Task: estimate the r²SCAN with HSE06 band edges result for tetragonal ordered In0.5Ga0.5N (I-42d).
Answer: p-type pinning energy E_pin(p) − E_VBM 0.12 eV and n-type doping limit below the CBM -2.12 eV